DFT results

r2SCAN gives Cu6Zn2Ge(310) (space group Cmcm) a surface energy per unit area of 1.2 J/m^2.
r2SCAN gives Fe10Al6B(2-1-12) (space group P-31m) a surface energy per unit area of 2.0 J/m^2.
r2SCAN predicts that the (010) surface of SrAg2SiS4 (space group I222) has a surface energy per unit area of 0.3 J/m^2.
r2SCAN gives Ba2Ir5B4(010) (space group Fmmm) a surface energy per unit area of 1.1 J/m^2.